First-principles data

Task: estimate the r2SCAN+rVV10 result for rhombohedral BaK₃NaSb₂ (R3m) (element: Ba).
Answer: frequency of the softest of the zone-centre optic and cell-doubling modes from r2SCAN with van der Waals interactions 14 1/cm

Q: What does r2SCAN+rVV10 give for hexagonal CsNaSe (P6₃/mmc) (element: Na)?
A: The frequency of the softest of the zone-centre optic and cell-doubling modes from r2SCAN with van der Waals interactions is -9 1/cm.